In at the Σ5 (310)[001] symmetric tilt grain boundary in bcc Mo (one solute atom per 0.78 nm²) was studied in DFT (PBEsol) (remark: only its sign in r2SCAN was checked against measurements), where its solute-induced change in the work of separation per solute atom in the Rice-Wang model, lowest-energy site on either fracture surface (negative = embrittling) equals -2.17 eV.
Si at the coincidence interface of Ir(111) with Ta-terminated WC-type TaN(0001) (one solute atom per 1.02 nm², matched at 16:13 surface cells, rotated by 13.9°, TaN strained by 2.7% and 2.7%) was studied in DFT (PBEsol) (remark: the same calculation in r2SCAN missed its lab check; an idealized interface, with no sites tried inside the TaN; the conductor would break within itself first), where its effect of solute on work of separation, per solute atom, Rice-Wang (positive = cohesion-enhancing, negative = embrittling), Ir-side fracture surface carrying the solute equals -0.79 eV.
Within DFT (PBEsol), Cl segregated at the Σ7 (321)[-111] symmetric tilt grain boundary in fcc Ir (1 solute atom per 0.83 nm²) (remark: only its sign in r2SCAN was checked against measurements) is found to have a solute-induced change in the work of separation per solute atom in the Rice-Wang model, lowest-energy site on either fracture surface (negative = embrittling) of -4.49 eV.
Within DFT (PBEsol), Ta at the Cu Σ3 (112)[1-10] symmetric tilt GB (fcc) (1 solute atom per 0.63 nm²) (remark: only its sign in r2SCAN was checked against measurements) is found to have a Rice-Wang ΔW_sep per solute, no solute migration to a better surface site after cleavage (< 0 embrittling) of 0.74 eV.
NiAl (CsCl prototype), Σ3 (112)[1-10] symmetric tilt grain boundary, Cu on Al site (1 solute atom per 0.80 nm²) was studied in DFT (r2SCAN) (remark: not checked against measurements), where its solute-induced change in the work of separation per solute atom in the Rice-Wang model, lowest-energy site on either fracture surface (negative = embrittling) equals 0.20 eV, its change in work of separation per unit area (solute at its most stable site on either fracture surface) equals 0.04 J/m² and its E(solute at its most stable site on either fracture surface) − E(solute substituted in bulk NiAl) equals -0.14 eV.
Within RPBE, Cl in place of an interfacial Ru atom in the RuAl(110)/Ti(0001) coincidence cell (solute coverage 1 atom per 1.26 nm², 10:18 coincidence cell, 5.3° rotation, Ti strained -2.2% and -4.2%) (remark: the same calculation in r2SCAN missed its lab check; an idealized interface, with no sites tried inside the Ti; a lower structure may exist; a lower, rearranged form isn't counted; the conductor would break within itself first) is found to have an effect of solute on work of separation, per solute atom, Rice-Wang (positive = cohesion-enhancing, negative = embrittling), Ti-side fracture surface carrying the solute of -4.33 eV.
Within DFT (r2SCAN), Ta at the Σ5 (001) twist grain boundary in fcc Rh (one solute atom per 0.72 nm²) (remark: only its sign was checked against measurements) is found to have a solute-induced change in the work of separation per solute atom in the Rice-Wang model, lowest-energy site on either fracture surface (negative = embrittling) of -0.24 eV and a change in work of separation per unit area (solute at its most stable site on either fracture surface) of -0.05 J/m².
N at the Mo(110)/bcc Ta(110) coincidence interface (solute coverage 1 atom per 0.63 nm², 9:8 coincidence cell, 19.5° rotation, Ta strained 1.1% and 1.1%) was studied in RPBE (remark: the same calculation in r2SCAN missed its lab check; an idealized interface, with no sites tried inside the Ta; an atom of the conductor has entered the other material), where its effect of solute on work of separation, per solute atom, Rice-Wang (positive = cohesion-enhancing, negative = embrittling), Ta-side fracture surface carrying the solute equals -1.70 eV.